Crystal & Symmetry & Functional & Copper 3d occupation number per atom & Occupied Cu 3d band center relative to the valence band maximum [eV] & Nitrogen 2p occupation number per atom & Occupied N 2p band center relative to the valence band maximum [eV] & Hydrogen 1s occupation number per atom & Occupied H 1s band center relative to the valence band maximum [eV] \\
\hline
Cu(NH3)Cl & I213 & r²SCAN+rVV10 & 9.7 & -1.68 & 4.4 & -7.48 & 0.5 & -8.56 \\